Simulation summary

- reaction RhCp(CO)2* → RhCp(CO)* + CO* on Rh(211): harmonic transition-state theory on RPBE//rev-vdW-DF2 (remark: a lower path, on which other bonds change too, may exist; the barrier may be far too high, as the path may not begin at the reactant's lowest pose; it probably has a faster way to split) log10 of the backward rate constant in s⁻¹ (300 °C, per site at unit coverages) 1.6, log10 of the reaction probability per collision from the gas (300 °C) 0.0
- reaction MoCp(NO)* → Mo(NO)* + (Cp)* on Mo(321): harmonic transition-state theory on r²SCAN+rVV10//rev-vdW-DF2 (remark: the same calculation in rev-vdW-DF2 missed its lab check on barriers; a ligand is bound by another atom than usual; DFT didn't follow the whole path) log10 of the backward rate constant in s⁻¹ (300 °C, per site at unit coverages) 2.3
- the reaction CH2CC* → CHCC* + H* on Si-terminated TaSi2(10-12): harmonic transition-state theory on RPBE//rev-vdW-DF2 (remark: the surface itself rearranges) log10 of the backward rate constant in s⁻¹ (300 °C, per site at unit coverages) 5.0
- the reaction SiC* → C* + Si* on Si-terminated CoSi2(111): harmonic transition-state theory on rev-vdW-DF2 (remark: this method missed its lab check on barriers; the surface itself rearranges) log10 of the backward rate constant in s⁻¹ (300 °C, per site at unit coverages) 7.7
- splitting of chemisorbed SiI2 into adsorbed SiI and an iodine adatom on Si-terminated WSi2(112) with the tetragonal structure: harmonic transition-state theory on optB88-vdW//rev-vdW-DF2 (remark: the same calculation in rev-vdW-DF2 missed its lab check on barriers; the saddle is mainly another motion than the bond's breaking) log10 of the backward rate constant in s⁻¹ (300 °C, per site at unit coverages) 8.9, log10 of the reaction probability per collision from the gas (300 °C) 0.0
- reaction SiCl2OCH(CH2N(CH3)2)(CH3)* → dmap* + SiCl2* on Ni/Si-terminated NiSi(010) (axes b < a < c), dmap: 1-dimethylamino-2-propoxide: harmonic transition-state theory on optB88-vdW//rev-vdW-DF2 (remark: the same calculation in rev-vdW-DF2 missed its lab check on barriers) log10 of the backward rate constant in s⁻¹ (300 °C, per site at unit coverages) 6.0
- the reaction Ru(acac)3* → Ru(acac)2* + acac* on Ru(0001), acac: acetylacetonate: harmonic transition-state theory on RPBE//rev-vdW-DF2 (remark: DFT didn't follow the whole path) log10 of the backward rate constant in s⁻¹ (300 °C, per site at unit coverages) 5.6, log10 of the reaction probability per collision from the gas (300 °C) -21.9
- reaction Co(iPr-amd)2* → Co(CH3CH(CH2)NC(CH3)NCH(CH3)CH3)(iPr-amd)* + H* on Co/Si-terminated CoSi(100), iPr-amd: N,N'-diisopropylacetamidinate: harmonic transition-state theory on optB88-vdW//rev-vdW-DF2 (remark: the same calculation in rev-vdW-DF2 missed its lab check on barriers; the barrier may be too low, as DFT didn't follow the whole path) log10 of the backward rate constant in s⁻¹ (300 °C, per site at unit coverages) 6.8, log10 of the reaction probability per collision from the gas (300 °C) 0.0
- splitting of chemisorbed SiH2Br2 into adsorbed SiHBr2 and a hydrogen adatom on Si-terminated MoSi2(112) with the tetragonal structure: harmonic transition-state theory on RPBE//rev-vdW-DF2 log10 of the backward rate constant in s⁻¹ (300 °C, per site at unit coverages) -1.0, log10 of the reaction probability per collision from the gas (300 °C) -9.5
- the reaction SiH3OCH(CH3)2* → SiH2OCH(CH3)2* + H* on Si-terminated C54-TiSi2(111): harmonic transition-state theory on RPBE//rev-vdW-DF2 log10 of the backward rate constant in s⁻¹ (300 °C, per site at unit coverages) 7.9, log10 of the reaction probability per collision from the gas (300 °C) -8.4
- reaction of adsorbed AlH3Cl with adsorbed TiCl3 to give adsorbed TiHCl3 and adsorbed AlH2Cl on Al-terminated γ-TiAl(110): harmonic transition-state theory on RPBE//rev-vdW-DF2 (remark: a bond is so stretched that an adsorbate may be little more than its pieces) log10 of the backward rate constant in s⁻¹ (300 °C, per site at unit coverages) 10.0
- elementary step CCCC* → CCC* + C* on Al-terminated θ-phase CuAl2(001): harmonic transition-state theory on RPBE//rev-vdW-DF2 (remark: the surface itself rearranges; a much lower path may exist) log10 of the backward rate constant in s⁻¹ (300 °C, per site at unit coverages) 0.3